DFT results

## Cu [Fm-3m], solute Ag on the (111) surface, unreconstructed, with the A step (close-packed, with a square microfacet), on the vicinal (557) surface with terraces 12.4 Å wide, one Ag per 7.6 Å of step, relative to Ag in place of a top-layer Cu atom in the terrace's middle
RPBE on rescaled PBEsol geometries results
remark: not checked against measurements
site energy for substitution of a step-edge Cu atom: -0.18 eV
E_site (solute replacing top-layer Cu at the step foot): 0.07 eV
energy of the adatom site at the step, with the extra Cu atom at its bulk chemical potential: -0.14 eV
terrace adatom site energy E_site (bulk reference for the extra host Cu atom): 0.21 eV

## uncovered (110) face of molybdenum, O atom (bonded to C, and to 2 Mo of the surface; one of 2 alike) of intact adsorbed tricarbonyl(1,3-cyclohexadiene)ruthenium, θ = 0.89 nm⁻²
r²SCAN on r²SCAN+rVV10 geometries results
Bader charge on O in the ground state: -1.17 e
O Bader charge (core-hole state, incl. hole charge): -0.77 e
Bader electron gain ΔN of the adsorbate in response to core ionization (overestimates the transferred charge): 0.79

## a-Si3N4 with 4.3 NH2/nm² and 4.3 NH/nm², reaction Mo(CO)6 → Mo(CO)5* + CO at a full inhibitor layer of methanesulfonic acid (bound by MeSO3H + NH2* → CH3SO3* + NH3; 3.4 per nm²), less one molecule per cell,, cell footprint 1.16 nm², gas pressure set to 10 Pa
transition-state theory on optB88-vdW//r²SCAN+rVV10 results
remark: not checked against measurements; its edge-sharing tetrahedra may be unusually reactive; one patch of a glass that a learned potential made; the slab has a lower form; with estimated vibrations
log10 of the net rate per site in s⁻¹ at 150 °C, ignoring competing reactions: -8.9
log10 of the net rate per site in s⁻¹ at 250 °C, ignoring competing reactions: -7.3
log10 of the net rate per site in s⁻¹ at 350 °C, ignoring competing reactions: -6.2

## gas-phase DI process e⁻ + Sb(SH)2 → 2e⁻ + Sb(SH)⁺ + SH
CCSD(T)//ωB97X-D3(BJ) results
remark: not checked against measurements
thermochemical reaction threshold ΔE(0 K): 10.25 eV

## ordered Hf0.5Zr0.5O2 [Pc], complex formed by magnesium substituting for hafnium and nitrogen substituting for oxygen, polar orthorhombic polymorph, (001) planes occupied alternately by hafnium and zirconium, defect of net charge +3 at the oxygen position 2.04 to 2.13 Å from 2 Hf and 2.17 Å from 1 Zr
r2SCAN meta-GGA results
remark: such values missed their lab check, which had only other elements
initial-state shift in Hf 4f core-electron binding energy (ΔCEBE) from its perfect-crystal value, for a single atom 3.0 Å from the defect center: 0.50 eV
initial-state shift in Zr 3d core-electron binding energy (ΔCEBE) from its perfect-crystal value, for a single atom 3.1 Å from the defect center: 0.43 eV
initial-state shift in Zr 3d core-electron binding energy (ΔCEBE) from its perfect-crystal value, for a single atom 3.8 Å from the defect center: 0.81 eV

## gaseous OsS⁻, quartet, anion of: osmium monosulfide
B2GP-PLYP-D3(BJ)//ωB97X-D3(BJ) results
ΔE(quartet → sextet) excluding zero-point energy: 0.46 eV

## bare NiAl(110), surface Ni atom (bonded to 6 Al and 3 Ni, and to N of the adsorbate; 0.1 Å below the adsorbate-free surface's top heavy atom; one of 2 alike) beside intact adsorbed NO, coverage 1.08 per nm²
r²SCAN+rVV10 results
shortest Ni–Al bond length: 2.30 Å
maximum bond distance r_max(Ni–Al): 2.79 Å
shortest Ni–Ni bond length: 2.54 Å
maximum Ni–Ni bond length: 2.84 Å
bond length between surface Ni and adsorbate N: 1.88 Å

## N2H4(ad) → NH2NH(ad) + H(ad) on EtCp/Ru(0001) (EtCp precoverage 1.3 × 10¹⁴ cm⁻²), periodic surface cell of 1.59 square nanometres
rev-vdW-DF2 results
remark: this method missed its lab check on clean surfaces' barriers; any barrier to entering the layer is left out
apparent activation energy relative to the gas-phase reactant: -0.58 eV

## appearance of F⁺ from gaseous MoOFCl under electron impact (co-products: MoOCl + 2 e⁻)
ωB97M-V//ωB97X-D3(BJ) results
remark: not checked against measurements
thermochemical reaction threshold ΔE(0 K): 23.07 eV

## dissociation of adsorbed HCl into adsorbed Cl and H on Ir(111) with 5.8 preadsorbed CO per nm², periodic surface cell of 1.03 square nanometres
optB88-vdW//rev-vdW-DF2 results
remark: the same calculation in rev-vdW-DF2 missed its lab check on clean surfaces' barriers
reaction barrier measured from the adsorbed reactant: 0.09 eV
reverse barrier height, Eb,rev, from products at infinite separation on the surface: 0.96 eV

## indium gallium zinc oxide [R3m], antimony substituting for indium, ordered approximant, net defect charge +2 e, 1×10²⁶ defects/m³, e-ph scattering omitted
PBEsol (partly with r²SCAN force constants) + T-matrix and Boltzmann transport results
remark: the same calculation in r2SCAN missed its lab check on dopants that give free carriers; the defect's scattering is probably a little low; the real, disordered material conducts heat much less well
in-plane (⊥ c) lattice thermal conductivity at 300 K: 23.1 W m-1 K-1
phonon thermal conductivity parallel to the c-axis at T = 300 K: 17.4 W m-1 K-1

## clean TiN (100) facet, reaction WF6 → WF6* (between the inhibitors) at a full inhibitor layer of aniline (bound by aniline → C6H6N* + ½ H2; 4.5 per nm²), less one molecule per cell,, 1.78 nm² periodic slab model
r²SCAN+rVV10 results
remark: not checked against measurements; the adsorbed precursor is ionized, so this holds only at about one per cell; the top may be a constrained point on the way into the layer
reaction barrier from the adsorbed state: 0.21 eV